{"compound": "Zn3InAlSe6", "space_group": "#146", "system": "+3% biaxial strain in the (0001) plane, other dimensions held", "method": "PBEsol", "E_onset (α = 10 μm⁻¹) [eV]": 2.654, "R(589 nm) [%]": 26.27, "index of refraction at 589 nm": 3.084, "extinction coefficient at 589 nm": 0.227, "index of refraction at 193 nm": 1.911, "extinction coefficient at 193 nm": 2.223}
{"compound": "PdTeO3", "space_group": "#11", "system": "+1% biaxial strain in the (001) plane", "method": "r²SCAN+rVV10", "E_onset (α = 10 μm⁻¹) [eV]": 2.113, "R(589 nm) [%]": 25.00, "index of refraction at 589 nm": 2.918, "extinction coefficient at 589 nm": 0.460, "index of refraction at 193 nm": 1.898, "extinction coefficient at 193 nm": 1.347}